[Bi(H3SiO4)2(H2O)3]⁺(aq), roughly square pyramidal, singlet, ligand bound by 2 O, protonated at O ×6; ligand, in any protonation state: silicate by ωB97M-V/SMD//B3LYP-D4 with no outer waters -> IAO charge on Bi 1.84 e, average IAO charge per H3SiO4 ligand -0.57 e, average IAO charge per water ligand 0.10 e, q_IAO(most positive H) 0.437 e